Relaxed structures from a DFT study of Mo on Si's site paired with one Si vacancy in MoSi2 (I4/mmm)

They can include metastable forms and reference structures, such as a clean host or a free molecule. Learned potentials proposed many of the starting structures, and made any amorphous part.

A periodic cell (Mo101Si198), relaxed in r2SCAN:
299
Lattice="0 0 15.6363 0 -16.0089 0 16.0089 0 0" pbc="T T T"
Mo 6.412 -16.006 0.006
Mo 9.606 -16.007 0.001
Mo 12.8 -15.995 0.002
Mo 6.396 -12.81 0.004
Mo 3.188 -9.597 0.002
Mo 6.396 -9.607 0.001
Mo 3.201 -6.403 0.001
Mo 6.402 -6.404 0.001
Mo 9.604 -6.402 0
Mo 0.003 -3.193 0.004
Mo 3.199 -3.21 0.006
Mo 6.405 -3.203 0.003
Mo 9.606 -3.199 0.001
Mo 12.809 -3.193 0.001
Si 4.735 -14.413 1.285
Si 7.994 -14.408 1.29
Si 11.2 -14.401 1.287
Si 14.366 -14.37 1.251
Si 1.563 -11.163 1.251
Si 4.776 -11.224 1.299
Si 7.994 -11.211 1.29
Si 11.207 -11.206 1.284
Si 14.443 -11.241 1.3
Si 1.595 -7.997 1.287
Si 4.796 -8.008 1.29
Si 7.999 -8.007 1.289
Si 11.204 -8.001 1.288
Si 14.409 -8.005 1.284
Si 1.601 -4.792 1.29
Si 4.798 -4.798 1.292
Si 8.004 -4.801 1.29
Si 11.21 -4.796 1.289
Si 14.414 -4.791 1.29
Si 4.801 -1.598 1.298
Si 8.001 -1.595 1.292
Si 11.211 -1.593 1.29
Si 14.427 -1.574 1.299
Si 1.607 -1.532 1.285
Mo 0.456 -13.262 2.319
Si 3.164 -15.97 2.613
Si 6.39 -16.002 2.62
Si 9.606 -16.007 2.619
Si 12.82 -16.004 2.616
Si 0.104 -15.937 2.603
Si 3.131 -12.911 2.603
Si 6.386 -12.821 2.619
Si 9.604 -12.807 2.617
Si 12.824 -12.801 2.605
Si 3.198 -9.617 2.616
Si 6.396 -9.613 2.617
Si 9.605 -9.609 2.616
Si 12.816 -9.613 2.608
Si 16.004 -9.621 2.605
Si 0.001 -6.401 2.617
Si 3.201 -6.404 2.62
Si 6.402 -6.406 2.62
Si 9.607 -6.404 2.618
Si 12.812 -6.403 2.616
Si 0.015 -3.183 2.619
Si 3.196 -3.187 2.62
Si 6.405 -3.203 2.621
Si 9.608 -3.2 2.62
Si 12.816 -3.194 2.617
Mo 4.814 -14.414 3.928
Mo 8.01 -14.41 3.912
Mo 11.214 -14.409 3.907
Mo 14.424 -14.406 3.903
Mo 1.6 -11.221 3.903
Mo 4.792 -11.216 3.907
Mo 8.002 -11.21 3.908
Mo 11.209 -11.208 3.904
Mo 14.425 -11.222 3.876
Mo 1.602 -8.011 3.907
Mo 4.803 -8.007 3.909
Mo 8.004 -8.008 3.908
Mo 11.209 -8.007 3.905
Mo 14.41 -8.007 3.904
Mo 1.604 -4.807 3.912
Mo 4.805 -4.806 3.912
Mo 8.008 -4.805 3.909
Mo 11.21 -4.801 3.908
Mo 14.412 -4.8 3.908
Mo 1.607 -1.611 3.928
Mo 4.81 -1.608 3.916
Mo 8.009 -1.603 3.912
Mo 11.21 -1.6 3.909
Mo 14.418 -1.59 3.907
Mo 1.683 -14.49 4.098
Si 0.002 -12.808 5.147
Si 3.232 -12.815 5.235
Si 6.403 -12.812 5.198
Si 9.61 -12.809 5.194
Si 12.83 -12.815 5.184
Si 0.008 -9.627 5.184
Si 3.202 -9.618 5.193
Si 6.398 -9.614 5.194
Si 9.608 -9.609 5.193
Si 12.825 -9.622 5.181
Si 0.003 -6.407 5.194
Si 3.202 -6.408 5.198
Si 6.404 -6.407 5.197
Si 9.609 -6.406 5.195
Si 12.812 -6.406 5.193
Si 0.006 -3.201 5.198
Si 3.209 -3.208 5.204
Si 6.406 -3.204 5.199
Si 9.609 -3.201 5.197
Si 12.817 -3.196 5.194
Si 0.009 -0.029 5.235
Si 3.249 -0.047 5.248
Si 6.411 -0.006 5.204
Si 9.611 0 5.198
Si 12.821 0 5.193
Si 4.812 -14.413 6.548
Si 8.008 -14.41 6.53
Si 11.214 -14.408 6.525
Si 14.422 -14.413 6.526
Si 1.606 -11.219 6.526
Si 4.806 -11.209 6.534
Si 8.006 -11.209 6.526
Si 11.213 -11.209 6.521
Si 14.418 -11.216 6.513
Si 1.602 -8.011 6.525
Si 4.803 -8.009 6.527
Si 8.005 -8.008 6.525
Si 11.212 -8.009 6.521
Si 14.412 -8.01 6.521
Si 1.603 -4.806 6.53
Si 4.806 -4.808 6.531
Si 8.008 -4.805 6.528
Si 11.21 -4.803 6.525
Si 14.411 -4.803 6.526
Si 1.607 -1.609 6.548
Si 4.817 -1.615 6.543
Si 8.01 -1.603 6.531
Si 11.212 -1.6 6.527
Si 14.412 -1.604 6.534
Si 1.611 -14.418 6.589
Mo 0.003 -12.809 7.814
Mo 3.215 -12.801 7.841
Mo 6.41 -12.807 7.822
Mo 9.609 -12.807 7.815
Mo 12.812 -12.805 7.811
Mo -0.002 -9.61 7.811
Mo 3.206 -9.605 7.819
Mo 6.406 -9.606 7.818
Mo 9.607 -9.606 7.813
Mo 12.81 -9.607 7.809
Mo 0.001 -6.407 7.815
Mo 3.203 -6.407 7.819
Mo 6.407 -6.407 7.818
Mo 9.608 -6.405 7.815
Mo 12.809 -6.404 7.813
Mo 0.001 -3.208 7.822
Mo 3.208 -3.211 7.826
Mo 6.411 -3.208 7.823
Mo 9.609 -3.204 7.818
Mo 12.809 -3.204 7.818
Mo 3.221 -0.018 7.846
Mo 6.414 -0.006 7.826
Mo 9.61 -0.001 7.819
Mo 12.807 -0.003 7.819
Mo 16.004 -0.012 7.841
Si 1.606 -14.412 9.124
Si 4.81 -14.411 9.12
Si 8.008 -14.409 9.11
Si 11.209 -14.408 9.103
Si 14.408 -14.408 9.107
Si 1.602 -11.205 9.107
Si 4.807 -11.205 9.114
Si 8.006 -11.206 9.107
Si 11.208 -11.207 9.1
Si 14.409 -11.206 9.1
Si 1.602 -8.006 9.103
Si 4.803 -8.006 9.107
Si 8.006 -8.006 9.105
Si 11.208 -8.005 9.101
Si 14.409 -8.005 9.1
Si 1.603 -4.805 9.11
Si 4.806 -4.806 9.111
Si 8.008 -4.806 9.108
Si 11.208 -4.803 9.105
Si 14.409 -4.804 9.107
Si 1.605 -1.607 9.12
Si 4.81 -1.608 9.12
Si 8.009 -1.603 9.111
Si 11.209 -1.601 9.107
Si 14.408 -1.605 9.114
Si 0.001 -12.807 10.434
Si 3.205 -12.807 10.447
Si 6.403 -12.807 10.443
Si 9.604 -12.806 10.435
Si 12.805 -12.806 10.43
Si 0 -9.602 10.43
Si 3.202 -9.605 10.436
Si 6.402 -9.606 10.44
Si 9.603 -9.604 10.434
Si 12.805 -9.603 10.429
Si 0 -6.401 10.435
Si 3.203 -6.403 10.439
Si 6.404 -6.404 10.439
Si 9.605 -6.403 10.437
Si 12.807 -6.401 10.434
Si 0.001 -3.2 10.443
Si 3.203 -3.202 10.445
Si 6.405 -3.203 10.443
Si 9.607 -3.202 10.439
Si 12.809 -3.199 10.44
Si 0.001 -0.003 10.447
Si 6.404 -0.001 10.445
Si 9.605 0 10.439
Si 12.808 0 10.436
Si 3.206 -0.004 10.452
Mo 1.601 -14.407 11.734
Mo 4.808 -14.406 11.727
Mo 8.005 -14.407 11.729
Mo 11.202 -14.406 11.723
Mo 14.397 -14.407 11.712
Mo 1.601 -11.194 11.712
Mo 4.804 -11.202 11.729
Mo 8.002 -11.204 11.727
Mo 11.2 -11.201 11.718
Mo 14.401 -11.198 11.716
Mo 1.6 -7.999 11.723
Mo 4.803 -8.003 11.727
Mo 8.003 -8.004 11.727
Mo 11.203 -8 11.722
Mo 14.404 -7.998 11.718
Mo 1.601 -4.802 11.729
Mo 4.804 -4.804 11.73
Mo 8.006 -4.803 11.728
Mo 11.206 -4.801 11.727
Mo 14.407 -4.8 11.726
Mo 1.6 -1.605 11.727
Mo 4.81 -1.607 11.73
Mo 8.007 -1.602 11.73
Mo 11.205 -1.6 11.727
Mo 14.404 -1.601 11.729
Si 0.011 -15.995 13.029
Si 3.193 -15.999 13.03
Si 12.807 -16.007 13.015
Si 0.004 -12.81 12.993
Si 3.188 -12.817 13.029
Si 6.396 -12.807 13.023
Si 9.601 -12.805 13.015
Si 12.8 -12.804 13.003
Si 3.201 -9.604 13.015
Si 6.396 -9.61 13.021
Si 9.599 -9.603 13.014
Si 12.799 -9.596 13.005
Si 16.006 -9.598 13.003
Si -0.001 -6.398 13.015
Si 3.201 -6.401 13.018
Si 6.402 -6.403 13.019
Si 9.604 -6.402 13.017
Si 12.805 -6.396 13.014
Si 0.001 -3.193 13.023
Si 3.202 -3.196 13.023
Si 6.401 -3.198 13.023
Si 9.605 -3.199 13.019
Si 12.812 -3.193 13.021
Si 6.399 0.001 13.023
Si 9.603 0.002 13.018
Si 7.997 -14.407 14.35
Si 11.199 -14.404 14.342
Si 14.407 -14.401 14.321
Si 1.595 -11.204 14.321
Si 7.993 -11.209 14.349
Si 11.193 -11.197 14.338
Si 14.369 -11.166 14.324
Si 1.597 -7.996 14.342
Si 4.799 -8.004 14.348
Si 7.999 -8.005 14.348
Si 11.205 -8.002 14.346
Si 14.4 -7.99 14.338
Si 1.601 -4.794 14.35
Si 8.003 -4.801 14.349
Si 11.208 -4.796 14.348
Si 14.411 -4.79 14.349
Si 11.207 -1.597 14.348
Si 1.604 -14.41 14.439
Si 4.783 -14.405 14.354
Si 4.77 -11.227 14.359
Si 4.799 -4.797 14.351
Si 1.599 -1.58 14.354
Si 4.783 -1.581 14.355
Si 7.999 -1.597 14.351
Si 14.43 -1.568 14.359
Mo 15.991 -16.006 15.621
Mo 3.199 -12.789 15.621
Mo 9.596 -12.804 15.634
Mo 12.776 -12.794 15.612
Mo 15.935 -12.732 15.552
Mo 9.6 -9.604 15.634
Mo 12.799 -9.597 15.628
Mo 15.997 -9.574 15.612
Mo 12.806 -6.397 15.634
Mo 16.006 -6.393 15.634
Mo 3.244 -0.041 15.608

A periodic cell (Mo101Si198), relaxed in r2SCAN:
299
Lattice="0 0 15.6363 0 -16.0089 0 16.0089 0 0" pbc="T T T"
Mo 6.398 -16.007 0
Mo 12.806 -16.007 -0.001
Mo 9.605 -12.807 0.001
Mo 6.398 -9.607 0
Mo 9.604 -9.605 -0.001
Mo 12.806 -9.607 -0.001
Mo 0.001 -6.403 0.003
Mo 6.403 -6.403 -0.001
Mo 9.604 -6.404 0
Mo 12.807 -6.405 0
Mo 0.001 -3.202 0.003
Mo 6.403 -3.203 -0.001
Mo 9.604 -3.201 0
Mo 12.807 -3.2 0
Mo 9.604 0 -0.001
Si 1.768 -14.372 1.287
Si 7.983 -14.398 1.294
Si 11.198 -14.406 1.291
Si 14.388 -14.414 1.278
Si 4.702 -14.294 1.335
Si 4.702 -11.32 1.335
Si 1.768 -11.242 1.287
Si 7.983 -11.216 1.294
Si 11.198 -11.209 1.291
Si 14.388 -11.2 1.278
Si 1.612 -8.015 1.293
Si 4.796 -8.021 1.291
Si 7.999 -8.008 1.29
Si 11.202 -8.006 1.289
Si 14.409 -8.006 1.289
Si 1.603 -4.803 1.29
Si 4.802 -4.803 1.289
Si 8.002 -4.803 1.289
Si 11.204 -4.803 1.289
Si 14.41 -4.803 1.29
Si 1.612 -1.59 1.293
Si 4.796 -1.584 1.291
Si 7.999 -1.597 1.29
Si 11.202 -1.599 1.289
Si 14.409 -1.599 1.289
Si 0.004 -15.988 2.6
Si 3.219 -15.968 2.635
Si 6.391 -15.997 2.612
Si 9.596 -16.004 2.619
Mo 0.161 -12.807 2.601
Si 6.344 -12.807 2.633
Si 9.593 -12.807 2.62
Si 12.818 -12.807 2.614
Si 0.004 -9.626 2.6
Si 3.219 -9.646 2.635
Si 6.391 -9.617 2.612
Si 9.596 -9.61 2.619
Si 12.801 -9.605 2.619
Si 0.004 -6.407 2.618
Si 3.205 -6.408 2.619
Si 6.4 -6.407 2.618
Si 9.601 -6.405 2.619
Si 12.807 -6.405 2.619
Si 0.004 -3.198 2.618
Si 3.205 -3.197 2.619
Si 6.4 -3.199 2.618
Si 9.601 -3.2 2.619
Si 12.807 -3.2 2.619
Si 12.801 0 2.619
Mo 4.834 -14.454 3.949
Mo 8.011 -14.405 3.91
Mo 11.205 -14.41 3.911
Mo 14.393 -14.405 3.92
Mo 4.834 -11.161 3.949
Mo 8.011 -11.209 3.91
Mo 11.205 -11.204 3.911
Mo 14.393 -11.209 3.92
Mo 1.605 -8.006 3.908
Mo 4.802 -7.993 3.909
Mo 8.004 -8.004 3.908
Mo 11.204 -8.003 3.909
Mo 14.407 -8.012 3.909
Mo 1.6 -4.803 3.909
Mo 4.803 -4.803 3.908
Mo 8.004 -4.803 3.909
Mo 11.206 -4.803 3.908
Mo 14.408 -4.803 3.909
Mo 1.605 -1.599 3.908
Mo 4.802 -1.613 3.909
Mo 8.004 -1.601 3.908
Mo 11.204 -1.602 3.909
Mo 14.407 -1.593 3.909
Mo 1.579 -14.436 3.952
Mo 1.579 -11.178 3.952
Si 3.238 -12.807 5.115
Si 6.388 -15.992 5.195
Si 9.599 -16.006 5.197
Si 6.392 -12.807 5.2
Si 9.599 -12.807 5.198
Si 12.792 -12.807 5.208
Si 16.007 -12.807 5.243
Si 0.014 -9.607 5.207
Si 3.226 -9.588 5.213
Si 6.388 -9.622 5.195
Si 9.599 -9.608 5.197
Si 12.796 -9.598 5.201
Si 0.003 -6.408 5.195
Si 3.203 -6.405 5.197
Si 6.402 -6.406 5.196
Si 9.602 -6.404 5.196
Si 12.807 -6.405 5.197
Si 0.003 -3.198 5.195
Si 3.203 -3.2 5.197
Si 6.402 -3.2 5.196
Si 9.602 -3.201 5.196
Si 12.807 -3.2 5.197
Si 0.014 0.001 5.207
Si 3.226 -0.018 5.213
Si 12.796 -0.007 5.201
Si 1.62 -14.4 6.537
Si 4.799 -14.398 6.527
Si 8 -14.407 6.528
Si 11.201 -14.409 6.531
Si 14.404 -14.414 6.539
Si 1.62 -11.214 6.537
Si 4.799 -11.216 6.527
Si 8 -11.207 6.528
Si 11.201 -11.205 6.531
Si 14.404 -11.2 6.539
Si 1.601 -8.006 6.531
Si 4.809 -8.002 6.532
Si 8.001 -8.007 6.526
Si 11.202 -8.003 6.529
Si 14.409 -8.005 6.529
Si 1.601 -4.803 6.528
Si 4.804 -4.803 6.528
Si 8.003 -4.803 6.527
Si 11.205 -4.803 6.527
Si 14.409 -4.803 6.527
Si 1.601 -1.599 6.531
Si 4.809 -1.603 6.532
Si 8.001 -1.598 6.526
Si 11.202 -1.602 6.529
Si 14.409 -1.6 6.529
Mo 3.206 -12.807 7.815
Mo 6.411 -12.807 7.828
Mo 9.607 -12.807 7.82
Mo 12.806 -12.807 7.822
Mo 16.005 -12.807 7.823
Mo 3.202 -9.599 7.827
Mo 6.409 -9.599 7.823
Mo 9.606 -9.603 7.819
Mo 12.804 -9.603 7.82
Mo 16.004 -9.602 7.824
Mo -0.001 -6.403 7.818
Mo 3.202 -6.401 7.819
Mo 6.406 -6.401 7.818
Mo 9.605 -6.402 7.818
Mo 12.806 -6.403 7.817
Mo -0.001 -3.203 7.818
Mo 3.202 -3.204 7.819
Mo 6.406 -3.204 7.818
Mo 9.605 -3.203 7.818
Mo 12.806 -3.203 7.817
Mo 3.202 -0.006 7.827
Mo 6.409 -0.006 7.823
Mo 9.606 -0.002 7.819
Mo 12.804 -0.002 7.82
Mo 16.004 -0.003 7.824
Si 1.602 -14.409 9.107
Si 4.808 -14.41 9.104
Si 8.004 -14.408 9.108
Si 11.203 -14.409 9.108
Si 14.406 -14.409 9.111
Si 1.602 -11.205 9.107
Si 4.808 -11.204 9.104
Si 8.004 -11.206 9.108
Si 11.203 -11.205 9.108
Si 14.406 -11.206 9.111
Si 1.603 -8.002 9.108
Si 4.805 -8.003 9.108
Si 8.004 -8.004 9.107
Si 11.204 -8.003 9.107
Si 14.407 -8.003 9.108
Si 1.601 -4.803 9.107
Si 4.803 -4.803 9.107
Si 8.005 -4.803 9.107
Si 11.205 -4.803 9.107
Si 14.408 -4.803 9.107
Si 1.603 -1.603 9.108
Si 4.805 -1.602 9.108
Si 8.004 -1.601 9.107
Si 11.204 -1.602 9.107
Si 14.407 -1.602 9.108
Si 0 -12.807 10.437
Si 3.205 -12.807 10.434
Si 6.405 -12.807 10.436
Si 9.604 -12.807 10.438
Si 12.803 -12.807 10.439
Si 0 -9.603 10.437
Si 3.203 -9.604 10.436
Si 6.405 -9.604 10.437
Si 9.604 -9.604 10.438
Si 12.806 -9.604 10.438
Si 0 -6.403 10.438
Si 3.203 -6.403 10.438
Si 6.404 -6.403 10.438
Si 9.604 -6.403 10.439
Si 12.806 -6.403 10.439
Si 0 -3.202 10.438
Si 3.203 -3.203 10.438
Si 6.404 -3.203 10.438
Si 9.604 -3.202 10.439
Si 12.806 -3.202 10.439
Si 0 -0.002 10.437
Si 3.203 -0.001 10.436
Si 6.405 -0.001 10.437
Si 9.604 -0.001 10.438
Si 12.806 -0.001 10.438
Mo 1.598 -14.413 11.713
Mo 4.808 -14.413 11.717
Mo 8.007 -14.41 11.726
Mo 11.204 -14.409 11.726
Mo 14.403 -14.41 11.722
Mo 1.598 -11.201 11.713
Mo 4.808 -11.201 11.717
Mo 8.007 -11.204 11.726
Mo 11.204 -11.205 11.726
Mo 14.403 -11.204 11.722
Mo 1.6 -8.001 11.726
Mo 4.804 -8 11.726
Mo 8.006 -8.002 11.727
Mo 11.206 -8.003 11.728
Mo 14.407 -8.002 11.726
Mo 1.6 -4.803 11.727
Mo 4.804 -4.803 11.726
Mo 8.005 -4.803 11.728
Mo 11.206 -4.803 11.728
Mo 14.407 -4.803 11.728
Mo 1.6 -1.605 11.726
Mo 4.804 -1.605 11.726
Mo 8.006 -1.603 11.727
Mo 11.206 -1.602 11.728
Mo 14.407 -1.603 11.726
Si 3.205 -16.006 13.01
Si 0.001 -12.807 13.001
Si 3.207 -12.807 13.002
Si 6.402 -12.807 13.014
Si 9.601 -12.807 13.017
Si 12.805 -12.807 13.014
Si 0.002 -9.605 13.013
Si 3.205 -9.608 13.01
Si 6.403 -9.606 13.016
Si 9.602 -9.605 13.017
Si 12.807 -9.606 13.015
Si 0.001 -6.403 13.017
Si 3.203 -6.404 13.017
Si 6.404 -6.403 13.017
Si 9.603 -6.405 13.018
Si 12.807 -6.404 13.018
Si 0.001 -3.202 13.017
Si 3.203 -3.201 13.017
Si 6.404 -3.202 13.017
Si 9.603 -3.201 13.018
Si 12.807 -3.201 13.018
Si 0.002 0 13.013
Si 6.403 0.001 13.016
Si 9.602 0 13.017
Si 12.807 0.001 13.015
Si 1.599 -14.411 14.329
Si 4.817 -14.413 14.342
Si 11.199 -14.407 14.345
Si 14.413 -14.408 14.339
Si 1.599 -11.203 14.329
Si 4.817 -11.201 14.342
Si 11.199 -11.207 14.345
Si 14.413 -11.207 14.339
Si 1.604 -8.005 14.346
Si 4.807 -8.004 14.346
Si 11.202 -8.005 14.347
Si 14.416 -8.01 14.348
Si 1.603 -4.803 14.348
Si 4.802 -4.803 14.347
Si 8.002 -4.803 14.349
Si 11.205 -4.803 14.348
Si 14.409 -4.803 14.35
Si 1.604 -1.6 14.346
Si 4.807 -1.601 14.346
Si 11.202 -1.6 14.347
Si 14.416 -1.595 14.348
Si 7.999 -14.406 14.351
Si 7.999 -11.208 14.351
Si 7.995 -8.013 14.352
Si 7.995 -1.593 14.352
Mo 3.22 -12.807 15.517
Mo 0 -12.807 15.631
Mo 6.411 -12.807 15.629
Mo 12.791 -12.807 15.625
Mo 0.001 -9.598 15.628
Mo 3.198 -9.597 15.626
Mo 3.203 -6.402 15.634
Mo 3.203 -3.203 15.635
Mo 0.001 -0.007 15.628
Mo 3.198 -0.009 15.626

A periodic cell (Mo101Si198), relaxed in r2SCAN:
299
Lattice="0 0 15.6363 0 -16.0089 0 16.0089 0 0" pbc="T T T"
Mo 0.009 -12.807 0.017
Mo 3.212 -12.807 0
Mo 9.605 -12.807 0.001
Mo 9.606 -9.603 -0.001
Mo 12.806 -9.604 -0.001
Mo 6.407 -6.401 -0.001
Mo 9.606 -6.403 0
Mo 12.805 -6.403 0
Mo 16.006 -6.4 0.001
Mo 6.407 -3.204 -0.001
Mo 9.606 -3.202 0
Mo 12.805 -3.202 0
Mo 16.006 -3.205 0.001
Mo 9.607 -0.001 -0.001
Mo 12.806 -0.001 -0.001
Si 1.662 -14.482 1.257
Si 4.798 -14.403 1.296
Si 7.998 -14.407 1.292
Si 11.199 -14.409 1.291
Si 14.385 -14.424 1.283
Si 4.798 -11.21 1.296
Si 7.998 -11.207 1.292
Si 11.199 -11.204 1.291
Si 14.385 -11.19 1.283
Si 1.662 -11.131 1.257
Si 1.605 -7.993 1.29
Si 4.808 -8.001 1.288
Si 8.001 -8.007 1.292
Si 11.202 -8.004 1.29
Si 14.405 -8 1.291
Si 1.602 -4.802 1.29
Si 4.805 -4.802 1.29
Si 8.004 -4.802 1.29
Si 11.203 -4.802 1.29
Si 14.407 -4.802 1.291
Si 1.605 -1.612 1.29
Si 4.808 -1.604 1.288
Si 8.001 -1.598 1.292
Si 11.202 -1.601 1.29
Si 14.405 -1.605 1.291
Si 0.006 -15.999 2.61
Si 6.386 -15.993 2.625
Si 9.597 -16.006 2.623
Mo 0.154 -12.808 2.619
Si 6.384 -12.807 2.621
Si 9.596 -12.807 2.621
Si 12.813 -12.807 2.612
Si 0.006 -9.614 2.61
Si 3.22 -9.59 2.62
Si 6.386 -9.621 2.625
Si 9.597 -9.607 2.623
Si 12.803 -9.602 2.623
Si 0.001 -6.403 2.622
Si 3.206 -6.402 2.621
Si 6.404 -6.404 2.622
Si 9.602 -6.404 2.622
Si 12.804 -6.403 2.622
Si 0.001 -3.202 2.622
Si 3.206 -3.203 2.621
Si 6.404 -3.2 2.622
Si 9.602 -3.201 2.622
Si 12.804 -3.202 2.622
Si 3.22 -0.015 2.62
Si 12.803 -0.003 2.623
Si 3.197 -12.807 2.714
Mo 1.567 -14.492 3.888
Mo 4.83 -14.457 3.871
Mo 8.009 -14.404 3.91
Mo 11.208 -14.41 3.911
Mo 14.403 -14.402 3.918
Mo 4.83 -11.156 3.871
Mo 8.009 -11.209 3.91
Mo 11.208 -11.204 3.911
Mo 14.403 -11.212 3.918
Mo 1.567 -11.121 3.888
Mo 1.605 -7.994 3.91
Mo 4.804 -7.989 3.911
Mo 8.004 -8.004 3.909
Mo 11.204 -8.003 3.91
Mo 14.405 -8.008 3.912
Mo 1.6 -4.802 3.909
Mo 4.805 -4.802 3.909
Mo 8.005 -4.802 3.909
Mo 11.205 -4.802 3.91
Mo 14.407 -4.802 3.91
Mo 1.605 -1.611 3.91
Mo 4.804 -1.615 3.911
Mo 8.004 -1.601 3.909
Mo 11.204 -1.601 3.91
Mo 14.405 -1.597 3.912
Si 3.23 -15.98 5.208
Si 6.392 -15.998 5.208
Si 9.596 -16.002 5.2
Si 0.041 -12.807 5.239
Si 6.335 -12.807 5.187
Si 9.594 -12.807 5.199
Si 12.8 -12.807 5.211
Si 0.007 -9.587 5.225
Si 3.23 -9.634 5.208
Si 6.392 -9.616 5.208
Si 9.596 -9.611 5.2
Si 12.796 -9.598 5.205
Si 0.005 -6.407 5.201
Si 3.204 -6.407 5.2
Si 6.4 -6.407 5.201
Si 9.601 -6.406 5.199
Si 12.806 -6.404 5.2
Si 0.005 -3.198 5.201
Si 3.204 -3.197 5.2
Si 6.4 -3.198 5.201
Si 9.601 -3.199 5.199
Si 12.806 -3.2 5.2
Si 0.007 -0.018 5.225
Si 12.796 -0.007 5.205
Si 7.981 -14.396 6.524
Si 11.201 -14.406 6.53
Si 14.421 -14.407 6.537
Si 1.718 -14.32 6.502
Si 4.692 -14.295 6.483
Si 1.718 -11.294 6.502
Si 4.692 -11.318 6.483
Si 7.981 -11.217 6.524
Si 11.201 -11.208 6.53
Si 14.421 -11.207 6.537
Si 1.613 -8.017 6.53
Si 4.799 -8.017 6.529
Si 7.999 -8.009 6.528
Si 11.201 -8.005 6.53
Si 14.409 -8.003 6.533
Si 1.604 -4.802 6.529
Si 4.802 -4.802 6.528
Si 8.002 -4.802 6.529
Si 11.204 -4.802 6.529
Si 14.41 -4.802 6.529
Si 1.613 -1.588 6.53
Si 4.799 -1.588 6.529
Si 7.999 -1.596 6.528
Si 11.201 -1.6 6.53
Si 14.409 -1.602 6.533
Mo 0.001 -16.007 7.823
Mo 6.401 -16.007 7.818
Mo 6.409 -12.807 7.826
Mo 9.607 -12.807 7.819
Mo 12.806 -12.807 7.822
Mo 16.006 -12.807 7.819
Mo 0.001 -9.607 7.823
Mo 3.204 -9.591 7.832
Mo 6.401 -9.607 7.818
Mo 9.604 -9.606 7.818
Mo 12.806 -9.605 7.82
Mo 0 -6.402 7.819
Mo 3.203 -6.398 7.819
Mo 6.405 -6.402 7.819
Mo 9.604 -6.404 7.818
Mo 12.806 -6.403 7.818
Mo 0 -3.202 7.819
Mo 3.203 -3.206 7.819
Mo 6.405 -3.203 7.819
Mo 9.604 -3.201 7.818
Mo 12.806 -3.202 7.818
Mo 3.204 -0.013 7.832
Mo 9.604 0.001 7.818
Mo 12.806 0.001 7.82
Mo 3.2 -12.807 7.912
Si 1.6 -14.414 9.109
Si 4.809 -14.413 9.104
Si 7.997 -14.405 9.104
Si 11.203 -14.407 9.107
Si 14.413 -14.405 9.108
Si 1.6 -11.2 9.109
Si 4.809 -11.2 9.104
Si 7.997 -11.209 9.104
Si 11.203 -11.207 9.107
Si 14.413 -11.209 9.108
Si 1.606 -8.006 9.106
Si 4.803 -8.006 9.106
Si 7.995 -8.013 9.103
Si 11.203 -8.006 9.106
Si 14.415 -8.01 9.105
Si 1.604 -4.802 9.107
Si 4.803 -4.802 9.107
Si 8.002 -4.802 9.106
Si 11.204 -4.802 9.106
Si 14.409 -4.802 9.106
Si 1.606 -1.599 9.107
Si 4.803 -1.598 9.106
Si 7.995 -1.591 9.103
Si 11.203 -1.598 9.106
Si 14.415 -1.595 9.105
Si 3.204 -16.005 10.438
Si 6.402 -16.006 10.436
Si 0.007 -12.807 10.439
Si 3.206 -12.807 10.444
Si 6.398 -12.807 10.437
Si 9.601 -12.807 10.436
Si 12.805 -12.807 10.437
Si 0.003 -9.604 10.438
Si 3.204 -9.609 10.438
Si 6.402 -9.607 10.436
Si 9.602 -9.606 10.436
Si 12.807 -9.606 10.436
Si 0.001 -6.403 10.436
Si 3.204 -6.403 10.436
Si 6.404 -6.404 10.435
Si 9.603 -6.405 10.435
Si 12.807 -6.404 10.435
Si 0.001 -3.201 10.436
Si 3.204 -3.201 10.436
Si 6.404 -3.201 10.435
Si 9.603 -3.2 10.435
Si 12.807 -3.2 10.435
Si 0.003 -0.001 10.438
Si 9.602 0.001 10.435
Si 12.807 0.001 10.436
Mo 1.598 -14.412 11.734
Mo 4.807 -14.412 11.735
Mo 8.007 -14.409 11.728
Mo 11.205 -14.408 11.727
Mo 14.406 -14.408 11.727
Mo 1.598 -11.202 11.734
Mo 4.807 -11.202 11.735
Mo 8.007 -11.205 11.728
Mo 11.205 -11.206 11.727
Mo 14.406 -11.205 11.727
Mo 1.6 -7.999 11.727
Mo 4.806 -7.999 11.727
Mo 8.006 -8.003 11.727
Mo 11.206 -8.004 11.726
Mo 14.406 -8.002 11.726
Mo 1.601 -4.802 11.727
Mo 4.805 -4.802 11.727
Mo 8.006 -4.802 11.726
Mo 11.205 -4.802 11.726
Mo 14.406 -4.802 11.726
Mo 1.6 -1.606 11.727
Mo 4.806 -1.605 11.727
Mo 8.006 -1.602 11.727
Mo 11.206 -1.601 11.726
Mo 14.406 -1.603 11.726
Si 0 -12.807 13.007
Si 3.206 -12.807 13.017
Si 6.405 -12.807 13.016
Si 9.602 -12.807 13.015
Si 12.805 -12.807 13.014
Si 0.001 -9.602 13.013
Si 3.206 -9.601 13.012
Si 6.405 -9.604 13.016
Si 9.603 -9.605 13.015
Si 12.806 -9.605 13.013
Si 0 -6.401 13.014
Si 3.204 -6.402 13.014
Si 6.406 -6.402 13.014
Si 9.604 -6.403 13.015
Si 12.805 -6.402 13.014
Si 0 -3.204 13.014
Si 3.204 -3.203 13.014
Si 6.406 -3.203 13.014
Si 9.604 -3.201 13.015
Si 12.805 -3.202 13.014
Si 0.001 -0.003 13.013
Si 3.206 -0.004 13.012
Si 6.405 -0.001 13.016
Si 9.603 0 13.015
Si 12.806 0 13.013
Si 1.606 -14.41 14.336
Si 4.809 -14.408 14.347
Si 8.002 -14.408 14.348
Si 11.201 -14.408 14.345
Si 14.406 -14.412 14.341
Si 1.606 -11.203 14.336
Si 4.809 -11.206 14.347
Si 8.002 -11.206 14.348
Si 11.201 -11.205 14.345
Si 14.406 -11.201 14.341
Si 1.601 -7.998 14.342
Si 4.811 -7.997 14.342
Si 8.004 -8.005 14.347
Si 11.203 -8.002 14.346
Si 14.406 -7.998 14.343
Si 1.602 -4.802 14.346
Si 4.806 -4.802 14.345
Si 8.006 -4.802 14.346
Si 11.204 -4.802 14.347
Si 14.406 -4.802 14.347
Si 1.601 -1.607 14.341
Si 4.811 -1.608 14.342
Si 8.004 -1.6 14.347
Si 11.203 -1.602 14.346
Si 14.406 -1.606 14.343
Mo 6.408 -12.807 15.629
Mo 12.795 -12.807 15.627
Mo 3.206 -9.591 15.621
Mo 6.407 -9.598 15.632
Mo 16.003 -9.585 15.622
Mo 3.204 -6.4 15.633
Mo 3.204 -3.205 15.633
Mo 3.206 -0.013 15.621
Mo 6.407 -0.007 15.632
Mo 16.003 -0.019 15.622
